First-principles data

Co$_3$RuSi$_8$ [No. 166] / SevenNet-0 (machine-learned potential) / elastic constant C44: 26.33 GPa / Poisson's ratio (Hill average): 0.461 / longitudinal speed of sound in a polycrystal: 5.876 km/s / transverse speed of sound in a polycrystal: 1.584 km/s / elastic Debye temperature: 226.4 K
GeNi$_2$Ru$_2$Si [No. 187] / PET-OMat-S (machine-learned potential) (remark: without LO-TO splitting) / highest zone-center phonon: 351 cm-1